Calculated properties

Within r2SCAN+rVV10 with PBEsol's Born charges and ε∞, a periodic stack of TiO2 and GeO2 (101) layers sharing one rutile lattice (layers alternately 1 and 3 cation planes thick, stress-free, space group P21/c, axes in the ideal rutile setting, mechanically clamped single-domain response at 0 K) (remark: this method missed its lab check; undoped rutile TiO2 comes out much too soft) is found to have an avg. static dielectric constant κ of 54.8, a static dielectric constant perpendicular to the layers of 17.8, a static dielectric constant ε0 in the a direction of 65.9, a static dielectric tensor component εbb of 71.2 and a static dielectric constant along c of 27.4.

Within r2SCAN+rVV10, a single Rh atom adsorbed at a close-packed step of Ag(100) (remark: this method missed its lab check on metal adatoms; one such structure, met by chance) is found to have an adsorption energy relative to the gas-phase atom after incorporation into or restructuring of the surface of -4.231 eV.

An O atom (bonded to 1 In, 1 Ga and 2 Zn; 3.84 Å from the defect) at an O vacancy (charge +2; the missing O was bonded to 1 In and 2 Zn; nearest metals Zn at 2.0 Å, In at 2.0 Å, Zn at 2.1 Å, Ga at 3.5 Å and In at 3.7 Å) in amorphous In-Ga-Zn-O (In:Ga:Zn = 1:2:1) was studied in HSE06 on r2SCAN geometries (remark: such values missed their lab check; a learned potential made the glass; includes a lasting rearrangement of the glass), where its C_Q(¹⁷O) equals 1.11 MHz.

Within r²SCAN, a Ga atom (with a share of the trapped electrons; neighbours O at 1.90, 1.91, 2.13 and 2.14 Å; nearest metal Ga at 2.38 Å; 4.44 Å from the defect) at interstitial H (charge -1; as a hydroxyl; nearest metals Ga at 2.3 Å, Ga at 2.4 Å, Ga at 2.6 Å, Ga at 2.7 Å and Zn at 3.1 Å) in amorphous Ga-Zn mixed oxide with a molar Ga-to-Zn ratio of 5:1 (remark: a learned potential made the glass; metals trap two of the electrons) is found to have a ns(defect) − ns(no defect) within the same atom's sphere of 0.08.

An O vacancy holding one H (charge 0; as H on metal; the missing O was bonded to 2 In and 1 Ga; nearest metals Ga at 1.7 Å, In at 2.0 Å, In at 2.4 Å, Ga at 3.3 Å and Zn at 3.4 Å) in amorphous InGaZnO4 quenched at 3 K/ps was studied in r²SCAN (remark: not checked against measurements; a learned potential made the glass; it may ionize in a larger cell; this form is never the stable one in HSE06), where its standard deviation of the complete electron paramagnetic resonance line shape from hyperfine coupling to indium, gallium and hydrogen nuclei equals 100.1 mT, its standard deviation of the complete electron paramagnetic resonance line shape from hyperfine coupling to all indium, gallium and hydrogen nuclei but the single largest contributor equals 60.5 mT and its PR_spin (fraction of cell, ≈170 atoms) equals 0.044.

the reaction Si2H6* → 2 SiH3* on Si-terminated tetragonal WSi2(112) precovered with 4.8 CH3 per nm² (1.24 nm² cell) was studied in harmonic transition-state theory on RPBE//rev-vdW-DF2 (remark: the barrier may be too high, as the path starts above the reactants' lowest state; the layer rearranges into a higher form than its reference, and a lower one may exist; the reactant is unbound in this method, so this means little), where its log10 of the forward rate constant in s⁻¹ at 200 °C equals -16.9, its log10 of the forward rate constant in s⁻¹ at 300 °C equals -12.0 and its log10 of the forward rate constant in s⁻¹ at 400 °C equals -8.5.

Within DD-PBE0 on HSE06 geometries, a defect pair of a H interstitial and an In-for-Hf substitution in monoclinic hafnium dioxide (charge +1, spin 1/2, about C1 symmetry, nucleus: O with 3 Hf at 2.17 to 2.27 Å and 1 In at 2.19 Å, 2.61 Å from the atom with the most spin) is found to have an isotropic ¹⁷O hyperfine constant A_iso of -1.70 MHz, an electron–nuclear dipolar coupling constant T for ¹⁷O (A∥ = A_iso + 2T) of -4.28 MHz, a ¹⁷O NQCC of -1.36 MHz and a Voronoi atomic spin population ρ of 0.023 electrons.

interstitial H near the interface of amorphous Al2O3 on monolayer MoS2 (0.4 Å into the monolayer MoS2 from interface 1, bonded to 1 O at charge +1, bonded to 1 S at charge -1) was studied in HSE06+D3(BJ) (remark: one site in one model; a metastable level; includes a wider rearrangement of the stack; this method missed its lab check), where its Et − EV (0/-1, ML MoS2) equals 1.87 eV, its ε(0/-1) below the CBM of monolayer MoS2 equals 0.25 eV, its (0/-1) charge transition level above the a-Al2O3 VBM equals 2.40 eV and its conduction band minimum of amorphous Al2O3 minus the (0/-1) charge transition level equals 3.03 eV.

Within r2SCAN+rVV10, the etch step (*Ge)2(*GeH)Ge(OH) + H2O(g) → (*Ge)2Ge(OH)2 + *GeH2 (H2O breaking the Ge-Ge dimer bond) on Ge(100)-(2×1), with one OH and one H on each dimer, and every OH on the same side of the row (at the Ge that starts bonded to O at 1.80, Ge at 2.44, Ge at 2.45 and Ge at 2.51 Å, whose 2.51 Å bond breaks, 1.28 nm² cell) (remark: this method missed its lab check on barriers) is found to have an E_act (adsorbed reactants → TS) of 1.22 eV, a ΔETS vs. isolated reactants of 0.52 eV and a reverse barrier of 0.74 eV.

Within PBE0-D3(BJ)//ωB97X-D3(BJ), the gas-phase ligand exchange PtH(CH3)2Cp + BH3 → PtH2(CH3)Cp + BH2CH3 (remark: not checked against measurements; a lower saddle may exist) is found to have a Δ‡H at 298 K (singlet PES, referenced to separated reactants) of 49.2 kJ mol⁻¹.

Within r²SCAN, vacancy-assisted Pd migration in W2C (tungsten semicarbide) [No. 162] (substitutional on the W site, paired with a W vacancy, chemical potentials limited by the elemental phases or spontaneous vacancy formation, competing compounds neglected) (remark: this method missed its lab check; diffusion in real samples may be far faster) is found to have a Q with thermal equilibrium vacancies (W-rich limit) of 4.18 eV and a Q with thermal equilibrium vacancies (C-rich limit) of 4.14 eV.

Within r2SCAN with semicore states, an O atom (bonded to 2 Ga and 1 Zn at 1.88 to 2.03 Å) in amorphous Ga-Zn mixed oxide with a molar Ga-to-Zn ratio of 2:1 (sample 3, generated by quenching, no defect introduced) (remark: such values missed their lab check; a learned potential made the glass) is found to have a C_Q(¹⁷O) of 5.67 MHz.

Within r2SCAN+rVV10, Si(OEt)4 adsorbed on W(110), with half a layer of O in threefold hollows (2×1) (coverage 0.88 per nm², intact) is found to have a minimum O-W distance between adsorbate O and surface W of 2.52 Å, a largest C-O bond length change upon adsorption of 0.048 Å and a largest Si-O bond length change upon adsorption of 0.038 Å.

the gas-phase conversion of TaBr5 to Ta(PH2)Br4 via protonolysis by PH3 with release of HBr was studied in transition-state theory with Eckart tunneling on CCSD(T)//ωB97X-D3(BJ) (remark: the same calculation in ωB97M-V missed its lab check on rates; its basis overbinds saddles with such heavy atoms, so the barrier is probably too low), where its common logarithm of the high-pressure limiting rate coefficient in cm³ molecule⁻¹ s⁻¹ at 100 °C equals -25.6, its common logarithm of the high-pressure limiting rate coefficient in cm³ molecule⁻¹ s⁻¹ at 200 °C equals -23.0, its common logarithm of the high-pressure limiting rate coefficient in cm³ molecule⁻¹ s⁻¹ at 300 °C equals -21.3 and its common logarithm of the high-pressure limiting rate coefficient in cm³ molecule⁻¹ s⁻¹ at 400 °C equals -20.1.

Within HSE06 on r2SCAN geometries, an O atom (bonded to 2 In, 1 Ga and 1 Zn; 3.56 Å from the defect) at an O vacancy (charge +2; the missing O was bonded to 2 In and 2 Zn; nearest metals Zn at 2.2 Å, In at 2.5 Å, Zn at 2.6 Å, In at 2.7 Å and Zn at 3.6 Å) in amorphous In-Ga-Zn-O (In:Ga:Zn = 3:1:1) (remark: such values missed their lab check; a learned potential made the glass) is found to have a C_Q(¹⁷O) of 2.90 MHz.

Within r2SCAN+rVV10 on r2SCAN geometries, (001) cleavage through a layer of interstitial B in MoSi2 (moly disilicide) [No. 139] (C11b structure with 2.44 B atoms per nm² (equivalently 1 per 4 2D primitive cells), neutral cell, separation between planes 1.33 Å apart, both cleavage faces terminated by Si) (remark: not checked against measurements) is found to have a change in the work of rigid separation from the pure host value, per boron atom of -1.85 eV, an ideal cleavage strength (rigid separation, estimated at the opening where the r2SCAN stress peaks) of 33.2 GPa and a relative shift of the maximum traction from the pure-crystal value, estimated at the opening of maximum traction in r2SCAN of -8.7 %.